Simulation summary

Within ωB97X-D3(BJ), the product complex of the gas-phase oxygen transfer Ru(cymene) + N2O → RuO(cymene) + N2 (triplet; cymene: p-cymene) is found to have a r(N–O) of the scissile bond of 2.70 Å, a Mayer bond order of the N–O bond broken in the reaction of 0.00, a distance between the Ru and O atoms that become bonded in the reaction of 1.77 Å and a Ru-O Mayer bond order (bond formed by the reaction) of 1.50. N migration toward the Al/Rh-terminated (110) face of RhAl from just beneath it (1.3 N atoms/nm², from its most stable site 2.15 to 4.3 Å deep to that up to 2.15 Å deep) was studied in rev-vdW-DF2 (remark: not checked against measurements; not the effective barrier, as the route passes a lower minimum that would trap the atom), where its E$_{TS}$ − E$_{IS}$ without zero-point energy equals 0.35 eV. Within optB88-vdW//rev-vdW-DF2, MoCp2 adsorbed on Si-terminated hexagonal MoSi2(10-11) (remark: the same calculation in rev-vdW-DF2 missed its lab check; the surface itself rearranges) is found to have a ΔE$_f$ (vs. Mo(s), CH$_4$(g), H$_2$(g)) of 9.63 eV. Within r²SCAN-D4//ωB97X-D3(BJ), the gas-phase oxidative addition Ru(acac)2(CO) + CH3CH2I → Ru(C2H5)(acac)2I(CO) (acac: acetylacetonate) (remark: the same calculation in ωB97M-V missed its lab check on transition metals' reaction enthalpies; the path may end in a higher isomer of the product) is found to have an enthalpy change from reactants to products at 298 K of 2.2 kJ/mol.